pristine RuAl(110), ordered monolayer of the amine C12H27N (R-NH2 → RNH2*, R = dodecyl), 5.32 molecules per nm², 2 per cell
functional: r2SCAN+rVV10 on rev-vdW-DF2 geometries
remark: not checked against measurements; r2SCAN+rVV10's magnetism here may be an artefact
SAM formation energy per molecule vs the unfunctionalized surface and gas-phase precursor (negative if exothermic): -1.95 eV
work function of the surface without the monolayer: 4.81 eV

bare Rh(111) substrate, ordered monolayer of the thiol C11H22S (R-SH → RS* + ½ H2, R = undec-10-enyl), 4.6 molecules per nm², 2 per cell
functional: BEEF-vdW on rev-vdW-DF2 geometries
remark: not checked against measurements
SAM formation energy per molecule vs the unfunctionalized surface and gas-phase precursor (negative if exothermic): -2.15 eV
work function of the surface without the monolayer: 5.36 eV

bare Al(111) substrate, ordered monolayer of the amine C18H39N (R-NH2 → RNH2*, R = octadecyl), 4.84 molecules per nm², 1 per cell
functional: rev-vdW-DF2
remark: not checked against measurements; a thicker slab binds a little more weakly
SAM formation energy per molecule vs the unfunctionalized surface and gas-phase precursor (negative if exothermic): -2.03 eV
area-normalised energy of reaction between the uncoated substrate and the vapour (negative when exothermic): -9.8 eV/nm²

bare Cu(100) substrate, ordered monolayer of the sulfonic acid C10H5F17O3S (R-SO3H → RSO3* + ½ H2, R = 1H,1H,2H,2H-perfluorodecyl), 2.63 molecules per nm², 1 per cell
functional: optB88-vdW on rev-vdW-DF2 geometries
remark: not checked against measurements
SAM formation energy per molecule vs the unfunctionalized surface and gas-phase precursor (negative if exothermic): -2.62 eV

bare Ni(111) substrate, ordered monolayer of the alcohol C4H10O (R-OH → RO* + ½ H2, R = butyl), 3.85 molecules per nm², 1 per cell
functional: rev-vdW-DF2
remark: not checked against measurements
SAM formation energy per molecule vs the unfunctionalized surface and gas-phase precursor (negative if exothermic): -0.82 eV
area-normalised energy of reaction between the uncoated substrate and the vapour (negative when exothermic): -3.2 eV/nm²
work function of the surface without the monolayer: 5.37 eV

bare tetragonal SrTiO3(001), TiO2-ended, ordered monolayer of the phosphonic acid C6H7O3P (R-PO(OH)2 → RPO3H* + H*, R = phenyl, H* on a surface anion), 4.95 molecules per nm², 3 per cell
functional: rev-vdW-DF2
remark: not checked against measurements; not every molecule is bonded to the surface; protons moved, so the layer isn't quite the equation's product
SAM formation energy per molecule vs the unfunctionalized surface and gas-phase precursor (negative if exothermic): -2.65 eV
area-normalised energy of reaction between the uncoated substrate and the vapour (negative when exothermic): -13.1 eV/nm²

bare rutile TiO2(110), ordered monolayer of the sulfonic acid C10H5F17O3S (R-SO3H → RSO3* + H*, R = 1H,1H,2H,2H-perfluorodecyl, H* on a surface anion), 3.49 molecules per nm², 2 per cell
functional: rev-vdW-DF2
remark: not checked against measurements; sensitive to the slab's thickness
SAM formation energy per molecule vs the unfunctionalized surface and gas-phase precursor (negative if exothermic): -2.42 eV
area-normalised energy of reaction between the uncoated substrate and the vapour (negative when exothermic): -8.4 eV/nm²